First-principles data

Task: estimate the MACE-MPA-0 (machine-learned potential) result for BaMgSeSO8 (space group R3).
Answer: bulk modulus 47 GPa

Task: estimate the PET-MAD-S 1.6 (machine-learned potential) result for Y6Ru5Ag (space group Immm).
Answer: bulk modulus 105 GPa

Q: What does MACE-MPA-0 (machine-learned potential) give for Sc6MnZnN2 (space group R32)?
A: The bulk modulus is 99 GPa.

Q: What does PBEsol give for SrPt3Si2 (space group P6/mmm)?
A: The bulk modulus is 159 GPa.

Q: What does PET-OMat-S (machine-learned potential) give for Sc6RuGa2 (space group P-62m)?
A: The bulk modulus is 69 GPa.

Q: What does MACE-MPA-0 (machine-learned potential) give for Cu7GaSi2 (space group I4/mmm)?
A: The bulk modulus is 112 GPa.

Task: estimate the r2SCAN+rVV10 result for ZrNbSe3Te (space group Pm).
Answer: bulk modulus 37 GPa

Task: estimate the MACE-MPA-0 (machine-learned potential) result for Mn4AlC2As (space group P-6m2).
Answer: bulk modulus 88 GPa